Computed values

compound; case; theory; remark; result
Mo(111) (bcc, clean flat surface); 155 Å² surface cell; LAK + Boltzmann transport; the same calculation in r2SCAN missed its lab check; "non-specularity 1 − p of electron scattering (0 if specular) 0.948; resistivity size-effect coefficient per surface, Δρ × t, thick-film limit 11.27 μΩ cm nm; diffuse fraction (1 − p) for the unrelaxed atomic positions, 0 for mirror-like reflection 0.906; thickness-normalized surface resistivity contribution, Δρ·t per surface, thick film, hypothetical perfectly diffuse surface 11.89 μΩ cm nm"
Si-terminated fluorite CoSi2(111) under a thin melt-quenched TaN layer; layer of 44 atoms per nm², mean of 2 samples, cut with its top layer 0.77 Å above the next (Co) layer, 147 Å² surface cell; r²SCAN + Boltzmann transport; "this method missed its lab check on pure metals; a learned potential made the layer"; "non-specularity 1 − p of electron scattering (0 if specular) 0.740; resistivity size-effect coefficient per surface, Δρ × t, thick-film limit 13.98 μΩ cm nm"
O adatom on CsCl-type RuAl(110), one per surface cell; 101 Å² surface cell; r²SCAN + Boltzmann transport; this method missed its lab check on pure metals; "non-specularity 1 − p of electron scattering (0 if specular) 0.590; surface-scattering contribution to the resistivity–thickness product per surface, thick-film limit, averaged over current directions 6.43 μΩ cm nm; surface-scattering contribution to the resistivity–thickness product per surface, thick-film limit, current along [001] 2.19 μΩ cm nm; surface-scattering contribution to the resistivity–thickness product per surface, thick-film limit, current along [1-10] 10.67 μΩ cm nm; σd (diffuse scattering, per defect) 18.0 Å²; added resistivity × thickness versus the clean surface, scaled to one defect per nm² 1.96 μΩ cm nm"
Si-terminated fluorite CoSi2(100) under a thin melt-quenched Al2O3 layer; layer of 49 atoms per nm², mean of 2 samples, 113 Å² surface cell; PBEsol + Boltzmann transport; "the same calculation in r2SCAN missed its lab check on pure metals; a learned potential made the layer; the bare face reconstructs in this cell"; "non-specularity 1 − p of electron scattering (0 if specular) 0.707; resistivity size-effect coefficient per surface, Δρ × t, thick-film limit 11.69 μΩ cm nm"
bcc W(100) with 8.1 H atoms per nm², deposited at random and annealed; mean of 2 samples, 161 Å² surface cell; LAK + Boltzmann transport; "the same calculation in r2SCAN missed its lab check; the bare face reconstructs in this cell"; "non-specularity 1 − p of electron scattering (0 if specular) 0.785; resistivity size-effect coefficient per surface, Δρ × t, thick-film limit 17.99 μΩ cm nm"
atomically flat, clean C49 TiSi2 (110) surface with Si termination; cut with its top layer 0.40 Å above the next (Si) layer, primitive surface cell; r²SCAN + Boltzmann transport; this method missed its lab check on pure metals; "non-specularity 1 − p of electron scattering (0 if specular) 0.880; surface-scattering contribution to the resistivity–thickness product per surface, thick-film limit, averaged over current directions 49.82 μΩ cm nm; surface-scattering contribution to the resistivity–thickness product per surface, thick-film limit, current along [001] 25.14 μΩ cm nm; surface-scattering contribution to the resistivity–thickness product per surface, thick-film limit, current along [1-10] 74.44 μΩ cm nm; diffuse fraction (1 − p) for the unrelaxed atomic positions, 0 for mirror-like reflection 0.863; thickness-normalized surface resistivity contribution, Δρ·t per surface, thick film, hypothetical perfectly diffuse surface 56.64 μΩ cm nm"
atomically flat, clean C49 ZrSi2 (110) surface with Si termination; cut with its top layer 0.52 Å above the next (Zr) layer, primitive surface cell; PBEsol + Boltzmann transport; "the same calculation in r2SCAN missed its lab check on pure metals; a lower electronic state was found but not used"; "non-specularity 1 − p of electron scattering (0 if specular) 0.711; surface-scattering contribution to the resistivity–thickness product per surface, thick-film limit, averaged over current directions 38.78 μΩ cm nm; surface-scattering contribution to the resistivity–thickness product per surface, thick-film limit, current along [001] 22.18 μΩ cm nm; surface-scattering contribution to the resistivity–thickness product per surface, thick-film limit, current along [1-10] 55.58 μΩ cm nm; diffuse fraction (1 − p) for the unrelaxed atomic positions, 0 for mirror-like reflection 0.694; thickness-normalized surface resistivity contribution, Δρ·t per surface, thick film, hypothetical perfectly diffuse surface 54.54 μΩ cm nm"
fluorite AuAl2(110) with a flat, clean surface; 153 Å² surface cell; LAK + Boltzmann transport; "the same calculation in r2SCAN missed its lab check on pure metals; the bare face reconstructs in this cell"; "non-specularity 1 − p of electron scattering (0 if specular) 0.281; surface-scattering contribution to the resistivity–thickness product per surface, thick-film limit, averaged over current directions 5.00 μΩ cm nm; surface-scattering contribution to the resistivity–thickness product per surface, thick-film limit, current along [1-10] 3.48 μΩ cm nm; surface-scattering contribution to the resistivity–thickness product per surface, thick-film limit, current along [001] 6.52 μΩ cm nm; diffuse fraction (1 − p) for the unrelaxed atomic positions, 0 for mirror-like reflection 0.215; thickness-normalized surface resistivity contribution, Δρ·t per surface, thick film, hypothetical perfectly diffuse surface 17.77 μΩ cm nm"
fcc Rh(111) with one surface Rh vacancy per cell; 100 Å² surface cell; PBEsol + Boltzmann transport; the same calculation in r2SCAN missed its lab check; "non-specularity 1 − p of electron scattering (0 if specular) 0.779; resistivity size-effect coefficient per surface, Δρ × t, thick-film limit 4.07 μΩ cm nm; σd (diffuse scattering, per defect) 15.7 Å²; added resistivity × thickness versus the clean surface, scaled to one defect per nm² 0.82 μΩ cm nm"
fcc Al(100) with one adsorbed Cl atom per cell; 128 Å² surface cell; LAK + Boltzmann transport; the same calculation in r2SCAN missed its lab check; "non-specularity 1 − p of electron scattering (0 if specular) 0.136; resistivity size-effect coefficient per surface, Δρ × t, thick-film limit 1.57 μΩ cm nm; σd (diffuse scattering, per defect) 8.6 Å²; added resistivity × thickness versus the clean surface, scaled to one defect per nm² 1.00 μΩ cm nm"
H-covered hcp Ru(10-11), coverage of one H atom per surface cell; cut with its top layer 0.34 Å above the next, 105 Å² surface cell; PBEsol + Boltzmann transport; the same calculation in r2SCAN missed its lab check; "non-specularity 1 − p of electron scattering (0 if specular) 0.556; surface-scattering contribution to the resistivity–thickness product per surface, thick-film limit, averaged over current directions 5.03 μΩ cm nm; surface-scattering contribution to the resistivity–thickness product per surface, thick-film limit, current along [1-210] 4.49 μΩ cm nm; surface-scattering contribution to the resistivity–thickness product per surface, thick-film limit, current along [10-1-2] 5.58 μΩ cm nm; σd (diffuse scattering, per defect) 3.9 Å²; added resistivity × thickness versus the clean surface, scaled to one defect per nm² 0.35 μΩ cm nm"
Al-terminated CsCl-type NiAl(100) with one adsorbed Si atom per cell; 131 Å² surface cell; PBEsol + Boltzmann transport; the same calculation in r2SCAN missed its lab check on pure metals; "non-specularity 1 − p of electron scattering (0 if specular) 0.206; resistivity size-effect coefficient per surface, Δρ × t, thick-film limit 2.37 μΩ cm nm; σd (diffuse scattering, per defect) 24.1 Å²; added resistivity × thickness versus the clean surface, scaled to one defect per nm² 2.76 μΩ cm nm"
Ta-adsorbed Si-terminated CoSi2(111) surface of the fluorite phase, 1 Ta atom per cell; cut with its top layer 0.77 Å above the next (Co) layer, 147 Å² surface cell; PBEsol + Boltzmann transport; the same calculation in r2SCAN missed its lab check on pure metals; "non-specularity 1 − p of electron scattering (0 if specular) 0.670; resistivity size-effect coefficient per surface, Δρ × t, thick-film limit 12.44 μΩ cm nm; σd (diffuse scattering, per defect) 49.2 Å²; added resistivity × thickness versus the clean surface, scaled to one defect per nm² 9.15 μΩ cm nm"
Si-terminated MnP-type NiSi(001) with a flat, clean surface; cut with its top layer 0.59 Å above the next (Ni) layer, primitive surface cell; LAK + Boltzmann transport; "the same calculation in r2SCAN missed its lab check on pure metals; the bare face reconstructs in a wider cell"; "non-specularity 1 − p of electron scattering (0 if specular) 0.205; surface-scattering contribution to the resistivity–thickness product per surface, thick-film limit, averaged over current directions 3.68 μΩ cm nm; surface-scattering contribution to the resistivity–thickness product per surface, thick-film limit, current along [010] 6.40 μΩ cm nm; surface-scattering contribution to the resistivity–thickness product per surface, thick-film limit, current along [100] 0.91 μΩ cm nm; diffuse fraction (1 − p) for the unrelaxed atomic positions, 0 for mirror-like reflection 0.181; thickness-normalized surface resistivity contribution, Δρ·t per surface, thick film, hypothetical perfectly diffuse surface 17.95 μΩ cm nm"
Si-terminated C40 TaSi2(10-11) with a flat, clean surface; cut with its top layer 0.50 Å above the next (Si/Ta) layer, primitive surface cell; r²SCAN + Boltzmann transport; this method missed its lab check on pure metals; "non-specularity 1 − p of electron scattering (0 if specular) 0.605; surface-scattering contribution to the resistivity–thickness product per surface, thick-film limit, averaged over current directions 24.13 μΩ cm nm; surface-scattering contribution to the resistivity–thickness product per surface, thick-film limit, current along [1-210] 15.82 μΩ cm nm; surface-scattering contribution to the resistivity–thickness product per surface, thick-film limit, current along [10-1-2] 32.38 μΩ cm nm; diffuse fraction (1 − p) for the unrelaxed atomic positions, 0 for mirror-like reflection 0.597; thickness-normalized surface resistivity contribution, Δρ·t per surface, thick film, hypothetical perfectly diffuse surface 39.87 μΩ cm nm"
N adatom on fcc Ir(111), one per surface cell; 102 Å² surface cell; LAK + Boltzmann transport; the same calculation in r2SCAN missed its lab check; "non-specularity 1 − p of electron scattering (0 if specular) 0.694; resistivity size-effect coefficient per surface, Δρ × t, thick-film limit 4.11 μΩ cm nm; σd (diffuse scattering, per defect) 22.1 Å²; added resistivity × thickness versus the clean surface, scaled to one defect per nm² 1.31 μΩ cm nm"
atomically flat, clean B20 CoSi (110) surface with Si termination; cut with its top layer 0.58 Å above the next (Co/Si) layer, primitive surface cell; r²SCAN + Boltzmann transport; "this method missed its lab check on pure metals; leaves out conduction by topological surface states"; "non-specularity 1 − p of electron scattering (0 if specular) 0.137; surface-scattering contribution to the resistivity–thickness product per surface, thick-film limit, averaged over current directions 29.25 μΩ cm nm; surface-scattering contribution to the resistivity–thickness product per surface, thick-film limit, current along [001] 32.65 μΩ cm nm; surface-scattering contribution to the resistivity–thickness product per surface, thick-film limit, current along [1-10] 25.84 μΩ cm nm; diffuse fraction (1 − p) for the unrelaxed atomic positions, 0 for mirror-like reflection 0.141; thickness-normalized surface resistivity contribution, Δρ·t per surface, thick film, hypothetical perfectly diffuse surface 213.03 μΩ cm nm"
F adatom on CsCl-type RuSi(110), one per surface cell; 96 Å² surface cell; r²SCAN + Boltzmann transport; "this method missed its lab check on pure metals; a wider cell would probably scatter more"; "non-specularity 1 − p of electron scattering (0 if specular) 0.357; surface-scattering contribution to the resistivity–thickness product per surface, thick-film limit, averaged over current directions 11.72 μΩ cm nm; surface-scattering contribution to the resistivity–thickness product per surface, thick-film limit, current along [001] 7.30 μΩ cm nm; surface-scattering contribution to the resistivity–thickness product per surface, thick-film limit, current along [1-10] 16.32 μΩ cm nm; σd (diffuse scattering, per defect) 8.1 Å²; added resistivity × thickness versus the clean surface, scaled to one defect per nm² 2.64 μΩ cm nm"
Al-terminated θ-CuAl2(110) roughened by a half-monolayer strip of its own atoms between two straight steps; cut with its top layer 1.35 Å above the next (Al) layer, termination variant 1, steps about 12.7 Å apart, 122 Å² surface cell; r²SCAN + Boltzmann transport; this method missed its lab check on pure metals; "non-specularity 1 − p of electron scattering (0 if specular) 0.803; surface-scattering contribution to the resistivity–thickness product per surface, thick-film limit, averaged over current directions 10.52 μΩ cm nm; thick-film resistivity increase times thickness per surface for current along [001], parallel to the steps 8.44 μΩ cm nm; surface-scattering resistivity × thickness per surface of a thick film, for transport across the steps along [1-10] 12.63 μΩ cm nm"
CsCl-type RhAl(110) under a thin melt-quenched Si3N4 layer; layer of 49 atoms per nm², mean of 2 samples, 100 Å² surface cell; PBEsol + Boltzmann transport; "the same calculation in r2SCAN missed its lab check on pure metals; a learned potential made the layer; a wider cell would probably scatter more"; "non-specularity 1 − p of electron scattering (0 if specular) 0.589; surface-scattering contribution to the resistivity–thickness product per surface, thick-film limit, averaged over current directions 16.31 μΩ cm nm; surface-scattering contribution to the resistivity–thickness product per surface, thick-film limit, current along [001] 20.64 μΩ cm nm; surface-scattering contribution to the resistivity–thickness product per surface, thick-film limit, current along [1-10] 11.96 μΩ cm nm"
Ti adatom on CsCl-type RhAl(110), one per surface cell; 100 Å² surface cell; PBEsol + Boltzmann transport; "the same calculation in r2SCAN missed its lab check on pure metals; a wider cell would probably scatter more"; "non-specularity 1 − p of electron scattering (0 if specular) 0.344; surface-scattering contribution to the resistivity–thickness product per surface, thick-film limit, averaged over current directions 9.53 μΩ cm nm; surface-scattering contribution to the resistivity–thickness product per surface, thick-film limit, current along [001] 13.21 μΩ cm nm; surface-scattering contribution to the resistivity–thickness product per surface, thick-film limit, current along [1-10] 5.88 μΩ cm nm; σd (diffuse scattering, per defect) 24.3 Å²; added resistivity × thickness versus the clean surface, scaled to one defect per nm² 6.74 μΩ cm nm"
L12 Al3Lu(111) with a flat, clean surface; primitive surface cell; PBEsol + Boltzmann transport; the same calculation in r2SCAN missed its lab check on pure metals; "non-specularity 1 − p of electron scattering (0 if specular) 0.641; resistivity size-effect coefficient per surface, Δρ × t, thick-film limit 13.58 μΩ cm nm; diffuse fraction (1 − p) for the unrelaxed atomic positions, 0 for mirror-like reflection 0.657; thickness-normalized surface resistivity contribution, Δρ·t per surface, thick film, hypothetical perfectly diffuse surface 21.19 μΩ cm nm"
Si3N4/Mo(100) interface with a thin melt-quenched Si3N4 layer on bcc Mo; layer of 48 atoms per nm², mean of 2 samples, 159 Å² surface cell; r²SCAN + Boltzmann transport; "this method missed its lab check; a learned potential made the layer; the bare face reconstructs in this cell"; "non-specularity 1 − p of electron scattering (0 if specular) 0.764; resistivity size-effect coefficient per surface, Δρ × t, thick-film limit 9.78 μΩ cm nm"
I4/mmm Pt2Si(112) with 8.1 O atoms per nm², deposited at random and annealed; mean of 2 samples, 137 Å² surface cell; LAK + Boltzmann transport; the same calculation in r2SCAN missed its lab check on pure metals; "non-specularity 1 − p of electron scattering (0 if specular) 0.943; surface-scattering contribution to the resistivity–thickness product per surface, thick-film limit, averaged over current directions 28.25 μΩ cm nm; surface-scattering contribution to the resistivity–thickness product per surface, thick-film limit, current along [11-1] 24.64 μΩ cm nm; surface-scattering contribution to the resistivity–thickness product per surface, thick-film limit, current along [1-10] 31.82 μΩ cm nm"
H adsorbed on fluorite-type PtAl2(110) (one atom per surface cell); 148 Å² surface cell; PBEsol + Boltzmann transport; the same calculation in r2SCAN missed its lab check on pure metals; "non-specularity 1 − p of electron scattering (0 if specular) 0.482; surface-scattering contribution to the resistivity–thickness product per surface, thick-film limit, averaged over current directions 6.99 μΩ cm nm; surface-scattering contribution to the resistivity–thickness product per surface, thick-film limit, current along [1-10] 6.07 μΩ cm nm; surface-scattering contribution to the resistivity–thickness product per surface, thick-film limit, current along [001] 7.91 μΩ cm nm; σd (diffuse scattering, per defect) 18.3 Å²; added resistivity × thickness versus the clean surface, scaled to one defect per nm² 2.66 μΩ cm nm"
S adatom on fcc Cu(111), one per surface cell; 89 Å² surface cell; LAK + Boltzmann transport; the same calculation in r2SCAN missed its lab check; "non-specularity 1 − p of electron scattering (0 if specular) 0.442; resistivity size-effect coefficient per surface, Δρ × t, thick-film limit 5.19 μΩ cm nm; σd (diffuse scattering, per defect) 21.1 Å²; added resistivity × thickness versus the clean surface, scaled to one defect per nm² 2.48 μΩ cm nm"
D022 Al3Hf(112) under a thin melt-quenched Al2O3 layer; layer of 52 atoms per nm², mean of 2 samples, 116 Å² surface cell; LAK + Boltzmann transport; "the same calculation in r2SCAN missed its lab check on pure metals; a learned potential made the layer"; "non-specularity 1 − p of electron scattering (0 if specular) 0.861; surface-scattering contribution to the resistivity–thickness product per surface, thick-film limit, averaged over current directions 22.76 μΩ cm nm; surface-scattering contribution to the resistivity–thickness product per surface, thick-film limit, current along [11-1] 26.21 μΩ cm nm; surface-scattering contribution to the resistivity–thickness product per surface, thick-film limit, current along [1-10] 19.30 μΩ cm nm"
TiN/Mo(111) interface with a thin melt-quenched TiN layer on bcc Mo; layer of 44 atoms per nm², mean of 2 samples, 155 Å² surface cell; LAK + Boltzmann transport; "the same calculation in r2SCAN missed its lab check; a learned potential made the layer; so thin a layer can crystallize, which makes the result depend on the cell; a lower electronic state was found but not used"; "non-specularity 1 − p of electron scattering (0 if specular) 0.776; resistivity size-effect coefficient per surface, Δρ × t, thick-film limit 9.23 μΩ cm nm"
Si-terminated fluorite NiSi2(111) with a flat, clean surface; cut with its top layer 1.55 Å above the next (Si) layer, primitive surface cell; LAK + Boltzmann transport; the same calculation in r2SCAN missed its lab check on pure metals; "non-specularity 1 − p of electron scattering (0 if specular) 0.521; resistivity size-effect coefficient per surface, Δρ × t, thick-film limit 16.31 μΩ cm nm; diffuse fraction (1 − p) for the unrelaxed atomic positions, 0 for mirror-like reflection 0.521; thickness-normalized surface resistivity contribution, Δρ·t per surface, thick film, hypothetical perfectly diffuse surface 31.33 μΩ cm nm"
C11b MoSi2(110) with a flat, clean surface; 142 Å² surface cell; r²SCAN + Boltzmann transport; this method missed its lab check on pure metals; "non-specularity 1 − p of electron scattering (0 if specular) 0.000; surface-scattering contribution to the resistivity–thickness product per surface, thick-film limit, averaged over current directions 0.00 μΩ cm nm; surface-scattering contribution to the resistivity–thickness product per surface, thick-film limit, current along [1-10] 0.00 μΩ cm nm; surface-scattering contribution to the resistivity–thickness product per surface, thick-film limit, current along [001] 0.00 μΩ cm nm; diffuse fraction (1 − p) for the unrelaxed atomic positions, 0 for mirror-like reflection 0.000; thickness-normalized surface resistivity contribution, Δρ·t per surface, thick film, hypothetical perfectly diffuse surface 91.77 μΩ cm nm"
atomically smooth, adsorbate-free Si-terminated WSi2(101) in the C11b structure; cut with its top layer 0.99 Å above the next (W) layer, primitive surface cell; PBEsol + spin-orbit coupling + Boltzmann transport; the same calculation in r2SCAN missed its lab check on pure metals; "non-specularity 1 − p of electron scattering (0 if specular) 0.486; surface-scattering contribution to the resistivity–thickness product per surface, thick-film limit, averaged over current directions 47.93 μΩ cm nm; surface-scattering contribution to the resistivity–thickness product per surface, thick-film limit, current along [010] 4.76 μΩ cm nm; surface-scattering contribution to the resistivity–thickness product per surface, thick-film limit, current along [10-1] 89.54 μΩ cm nm; diffuse fraction (1 − p) for the unrelaxed atomic positions, 0 for mirror-like reflection 0.484; thickness-normalized surface resistivity contribution, Δρ·t per surface, thick film, hypothetical perfectly diffuse surface 98.56 μΩ cm nm"